Computed values

* BaSr8Au4 (C2/m): DFT-r2SCAN magnetization M 0.03 Bohr magnetons per atom
* NaMnBr5 (P-1): r2SCAN+U+rVV10 magnetization M 0.43 Bohr magnetons per atom